crystal & space group & case & method & remark & result \\
\hline
Hf4RuZn3 & P4/mmm & (110) surface, 6.9 Å film & DFT (r2SCAN) & - & ⟨d$_{NN}$⟩ 2.773 Å; extent of the slab's atomic coordinates along the surface normal 4.810 Å; min. internuclear distance 2.651 Å \\
TmNiSb & F-43m & (110) surface, 4.4 Å film & DFT (PBEsol) & - & ⟨d$_{NN}$⟩ 2.528 Å; extent of the slab's atomic coordinates along the surface normal 2.611 Å; min. internuclear distance 2.521 Å \\
RhPt$_{5}$ & - & slab cut parallel to the (100) plane, thickness ~10 Å, Ni replacing the outermost Pt atoms & DFT (PBEsol) & - & ⟨d$_{NN}$⟩ 2.562 Å; vertical distance between the top and bottom atoms 7.458 Å; d$_{NN}$ between a substituted site and the rest of the film 2.489 Å \\
Hf$_{2}$RuRh & P4/mmm & (110) surface plane, slab thickness = 9.1 Å & DFT (r2SCAN) & - & ⟨d$_{NN}$⟩ 2.707 Å; extent of the slab's atomic coordinates along the surface normal 6.974 Å; min. internuclear distance 2.613 Å \\
AgCuO$_{2}$ & P2$_{1}$/c & (001) surface plane, slab thickness = 9.6 Å & DFT (PBEsol) & - & ⟨d$_{NN}$⟩ 1.900 Å; extent of the slab's atomic coordinates along the surface normal 8.456 Å; min. internuclear distance 1.803 Å \\
MoCoNi$_{2}$Si$_{5}$ & Imm2 & (100) surface plane, slab thickness = 3.8 Å & DFT (r2SCAN) & - & ⟨d$_{NN}$⟩ 2.257 Å; extent of the slab's atomic coordinates along the surface normal 2.692 Å; min. internuclear distance 2.191 Å \\
MgTaN2 & I41/amd & (101) surface, 7.7 Å film & DFT (r2SCAN) & - & ⟨d$_{NN}$⟩ 2.055 Å; extent of the slab's atomic coordinates along the surface normal 6.961 Å; min. internuclear distance 1.894 Å \\
L12 USn$_{3}$ & - & (111) surface plane, slab thickness = 7.9 Å & DFT (PBEsol) & not the ground state; doubtful & ⟨d$_{NN}$⟩ 3.137 Å; extent of the slab's atomic coordinates along the surface normal 5.566 Å; min. internuclear distance 3.068 Å \\
Sr$_{2}$Pd$_{2}$Bi$_{3}$ & C2/m & (100) surface plane, slab thickness = 5.3 Å & DFT (r2SCAN) & - & ⟨d$_{NN}$⟩ 2.795 Å; extent of the slab's atomic coordinates along the surface normal 3.090 Å; min. internuclear distance 2.751 Å \\
Sr$_{5}$N$_{2}$S$_{2}$ & C2/m & (010) surface plane, slab thickness = 7.3 Å & DFT (PBEsol) & - & ⟨d$_{NN}$⟩ 2.599 Å; extent of the slab's atomic coordinates along the surface normal 4.847 Å; min. internuclear distance 2.439 Å \\
Zr$_{4}$GeSi & P4/mcc & (101) surface plane, slab thickness = 4.1 Å & DFT (r2SCAN) & - & ⟨d$_{NN}$⟩ 2.746 Å; extent of the slab's atomic coordinates along the surface normal 2.652 Å; min. internuclear distance 2.565 Å \\
trinickel carbide (Ni$_{3}$C) & P6$_{3}$22 & (11$\bar{2}$0) surface plane, slab thickness = 4.5 Å & DFT (r2SCAN) & - & ⟨d$_{NN}$⟩ 1.815 Å; extent of the slab's atomic coordinates along the surface normal 3.475 Å; min. internuclear distance 1.779 Å \\
TaOsSb & F$\bar{4}$3m & (110) surface plane, slab thickness = 13.1 Å & DFT (r2SCAN) & - & ⟨d$_{NN}$⟩ 2.616 Å; extent of the slab's atomic coordinates along the surface normal 11.42 Å; min. internuclear distance 2.495 Å \\
BaAg3In & - & (100) film, about 8 Å thick, with Au for the outermost Ag & DFT (PBEsol) & - & ⟨d$_{NN}$⟩ 2.817 Å; vertical distance between the top and bottom atoms 5.643 Å; d$_{NN}$ between a substituted site and the rest of the film 2.684 Å \\
ZrCu$_{2}$Zn & Fm$\bar{3}$m & (110) surface plane, slab thickness = 4.3 Å & DFT (r2SCAN) & - & ⟨d$_{NN}$⟩ 2.595 Å; extent of the slab's atomic coordinates along the surface normal 2.800 Å; min. internuclear distance 2.573 Å \\
Sc$_{2}$S$_{2}$Se & Immm & (100) surface plane, slab thickness = 11.1 Å & hybrid DFT (HSE06) & - & ⟨d$_{NN}$⟩ 2.481 Å; extent of the slab's atomic coordinates along the surface normal 9.669 Å; min. internuclear distance 2.360 Å \\
ScRu2P2 & I4/mmm & (100) surface, 6.0 Å film & DFT (r2SCAN) & - & ⟨d$_{NN}$⟩ 2.397 Å; extent of the slab's atomic coordinates along the surface normal 4.187 Å; min. internuclear distance 2.238 Å \\
InAl$_{3}$As$_{2}$Sb$_{2}$ & P3m1 & (11$\bar{2}$0) surface plane, slab thickness = 8.5 Å & hybrid DFT (HSE06) & - & ⟨d$_{NN}$⟩ 2.542 Å; extent of the slab's atomic coordinates along the surface normal 7.664 Å; min. internuclear distance 2.396 Å \\
InGaSe$_{3}$ & Cc & (010) surface plane, slab thickness = 6.0 Å & hybrid DFT (HSE06) & - & ⟨d$_{NN}$⟩ 2.415 Å; extent of the slab's atomic coordinates along the surface normal 4.905 Å; min. internuclear distance 2.364 Å \\
TaTiSi2 & R-3m & (11-20) surface, 3.6 Å film & DFT (r2SCAN) & - & ⟨d$_{NN}$⟩ 2.440 Å; extent of the slab's atomic coordinates along the surface normal 2.361 Å; min. internuclear distance 2.439 Å \\
Ti$_{2}$Pt$_{2}$Pd & P4/mbm & (100) surface plane, slab thickness = 10.9 Å & DFT (r2SCAN) & - & ⟨d$_{NN}$⟩ 2.624 Å; extent of the slab's atomic coordinates along the surface normal 9.843 Å; min. internuclear distance 2.533 Å \\
Heusler ErInPd$_2$ (110) & - & 9.4 Å film & DFT (PBEsol) & - & ⟨d$_{NN}$⟩ 2.794 Å; extent of the slab's atomic coordinates along the surface normal 7.681 Å; min. internuclear distance 2.779 Å \\
B$_{2}$PSb & R3m & (11$\bar{2}$0) surface plane, slab thickness = 5.2 Å & DFT (r2SCAN) & - & ⟨d$_{NN}$⟩ 1.987 Å; extent of the slab's atomic coordinates along the surface normal 4.131 Å; min. internuclear distance 1.871 Å \\
Sr4Ca3 & I4/mmm & (101) surface, 9.1 Å film & DFT (r2SCAN) & - & ⟨d$_{NN}$⟩ 3.977 Å; extent of the slab's atomic coordinates along the surface normal 8.513 Å; min. internuclear distance 3.854 Å \\
Zr$_{4}$TaC$_{4}$ & I4/m & (100) surface plane, slab thickness = 3.6 Å & DFT (r2SCAN) & - & ⟨d$_{NN}$⟩ 2.155 Å; extent of the slab's atomic coordinates along the surface normal 3.116 Å; min. internuclear distance 2.073 Å \\
Ta$_{2}$NbGe$_{2}$ & P4/mbm & (100) surface plane, slab thickness = 6.8 Å & DFT (r2SCAN) & - & ⟨d$_{NN}$⟩ 2.617 Å; extent of the slab's atomic coordinates along the surface normal 5.504 Å; min. internuclear distance 2.589 Å \\
Sr$_{2}$Cu$_{2}$Zn & Immm & (100) surface plane, slab thickness = 8.5 Å & DFT (r2SCAN) & - & ⟨d$_{NN}$⟩ 2.687 Å; extent of the slab's atomic coordinates along the surface normal 6.888 Å; min. internuclear distance 2.383 Å \\
In2GaP2As & Cm & (010) surface, 6.1 Å film & hybrid DFT (HSE06) & - & ⟨d$_{NN}$⟩ 2.437 Å; extent of the slab's atomic coordinates along the surface normal 4.735 Å; min. internuclear distance 2.320 Å \\
cerium(IV) oxide (CeO$_{2}$) & - & slab cut parallel to the (111) plane, thickness ~9 Å, S replacing the outermost O atoms & DFT (PBEsol) & - & ⟨d$_{NN}$⟩ 2.410 Å; vertical distance between the top and bottom atoms 9.316 Å; d$_{NN}$ between a substituted site and the rest of the film 2.693 Å \\
Zr$_{2}$TaTe$_{6}$ & C2/m & two-dimensional (2D) nanosheet, number of layers: 2 & r²SCAN+D3(BJ) & - & ⟨d$_{NN}$⟩ 2.847 Å; vertical distance between the top and bottom atoms 10.46 Å; average interlayer spacing 6.788 Å \\
YScAuAg & - & slab cut parallel to the (110) plane, thickness ~10 Å, Cu replacing the outermost Ag atoms & DFT (PBEsol) & - & ⟨d$_{NN}$⟩ 2.771 Å; vertical distance between the top and bottom atoms 7.468 Å; d$_{NN}$ between a substituted site and the rest of the film 2.637 Å \\
Zr$_{2}$PtPdGa$_{2}$ & P$\bar{6}$m2 & (11$\bar{2}$0) surface plane, slab thickness = 8.9 Å & DFT (r2SCAN) & - & ⟨d$_{NN}$⟩ 2.651 Å; extent of the slab's atomic coordinates along the surface normal 7.173 Å; min. internuclear distance 2.514 Å \\